Simulation summary

* orthorhombic LaPdCd$_2$ in No. 63: DFT (r2SCAN) reflectivity (450 nm) 53 %, reflectivity (550 nm) 59 %, reflectivity (633 nm) 55 %, reflectivity (650 nm) 53 %
* orthorhombic CaPdAg in No. 74: DFT (r2SCAN) reflectivity (450 nm) 55 %, reflectivity (550 nm) 55 %, reflectivity (633 nm) 62 %, reflectivity (650 nm) 62 %
* hexagonal Fr$_3$P in No. 194: r²SCAN+rVV10 reflectivity (450 nm) 29 %, reflectivity (550 nm) 28 %, reflectivity (633 nm) 24 %, reflectivity (650 nm) 24 %
* tetragonal CeB$_2$C$_2$ in No. 127: DFT (r2SCAN) reflectivity (450 nm) 28 %, reflectivity (550 nm) 29 %, reflectivity (633 nm) 29 %, reflectivity (650 nm) 29 %
* tetragonal NbRh$_2$Ir in No. 123: DFT (r2SCAN) reflectivity (450 nm) 67 %, reflectivity (550 nm) 63 %, reflectivity (633 nm) 65 %, reflectivity (650 nm) 66 %
* rhombohedral Mg$_2$Pt$_3$Al$_2$ in No. 166: DFT (r2SCAN) reflectivity (450 nm) 54 %, reflectivity (550 nm) 65 %, reflectivity (633 nm) 63 %, reflectivity (650 nm) 63 %
* D022 HfGa$_3$: DFT (r2SCAN) reflectivity (450 nm) 62 %, reflectivity (550 nm) 57 %, reflectivity (633 nm) 52 %, reflectivity (650 nm) 52 %
* tetragonal Pd$_2$CuAgAu$_4$ in No. 123: DFT (r2SCAN) reflectivity (450 nm) 50 %, reflectivity (550 nm) 55 %, reflectivity (633 nm) 60 %, reflectivity (650 nm) 60 %
* tetragonal HfPtAg in No. 129: DFT (r2SCAN) reflectivity (450 nm) 49 %, reflectivity (550 nm) 45 %, reflectivity (633 nm) 41 %, reflectivity (650 nm) 40 %
* tetragonal Cu$_2$SeS in No. 122: DFT (r2SCAN) reflectivity (450 nm) 24 %, reflectivity (550 nm) 80 %, reflectivity (633 nm) 86 %, reflectivity (650 nm) 87 %
* orthorhombic Ni$_8$AlSi$_2$ in No. 71: DFT (r2SCAN) reflectivity (450 nm) 51 %, reflectivity (550 nm) 64 %, reflectivity (633 nm) 67 %, reflectivity (650 nm) 68 %
* HfZr5N6 in C2/m: DFT (r2SCAN) reflectivity (450 nm) 82 %, reflectivity (550 nm) 93 %, reflectivity (633 nm) 95 %, reflectivity (650 nm) 95 %
* tetragonal La$_5$MgZn$_4$ in No. 123: DFT (r2SCAN) reflectivity (450 nm) 63 %, reflectivity (550 nm) 62 %, reflectivity (633 nm) 60 %, reflectivity (650 nm) 59 %
* cubic LaCu$_{12}$Be in No. 226: DFT (r2SCAN) reflectivity (450 nm) 59 %, reflectivity (550 nm) 62 %, reflectivity (633 nm) 71 %, reflectivity (650 nm) 74 %
* orthorhombic GdGa in No. 63: DFT (r2SCAN) reflectivity (450 nm) 41 %, reflectivity (550 nm) 40 %, reflectivity (633 nm) 44 %, reflectivity (650 nm) 45 %
* orthorhombic Y$_6$Rh$_2$Ga in No. 71: DFT (r2SCAN) reflectivity (450 nm) 49 %, reflectivity (550 nm) 54 %, reflectivity (633 nm) 54 %, reflectivity (650 nm) 55 %